| formula | system | theory | remark | adsorption energy (negative if bound) [eV] |
|---|---|---|---|---|
| Mn2(CO)10-adsorbed hydroxylated α-Al2O3 (0001) surface, 15.3 bridging OH groups/nm² | intact molecule, surface coverage 0.73 nm^-2 | HSE06-D3//r²SCAN+rVV10 | not checked against measurements | -0.76 |